Crystal, System, Functional, Remark, Result
hydroxylated m-ZrO₂(1̄11) with 4.5 bridging OH/nm², "band of the bend of OH bonded to two Zr (the lower in wavenumber of 2 such; 3 modes per cell), in-plane cell area of 1.3 nm²", r2SCAN+rVV10, not checked against measurements, "infrared intensity (per cell, field normal to the surface) 110 km/mol"
amorphous In-Zn-O with In:Zn = 1:3, "In atom (bonded to 6 O; 2.58 Å from the defect) at interstitial H (charge -1; as a hydroxyl; nearest metals Zn at 2.4 Å, In at 2.5 Å, Zn at 2.6 Å, In at 2.6 Å and Zn at 2.8 Å)", HSE06 on r2SCAN geometries, "such values missed their lab check, which had only other elements; a learned potential made the glass; metals trap two of the electrons, and in HSE06 such forms are almost never as stable as charge +1; includes a lasting rearrangement of the glass", quadrupole coupling C_Q of ¹¹⁵In 212 MHz